amorphous InGaZnO4 (cooled at 270 K/ps), Ga atom (bonded to 4 O; 3.38 Å from the defect) at interstitial H (charge -1; as H on metal; nearest metals Zn at 1.7 Å, In at 2.0 Å, Zn at 2.1 Å, Ga at 2.7 Å and Ga at 3.4 Å) by DFT (r2SCAN) (remark: not checked against measurements; a learned potential made the glass; usually not the lowest form at this charge; without the cell's charged background, about 0.2 eV higher per unit of positive charge; with the core hole its sign may differ) -> initial-state ΔBE(Ga 1s) vs. the Ga mean in the defect-free film -0.23 eV, initial-state ΔBE(Ga 1s) vs. the same atom without the defect -0.03 eV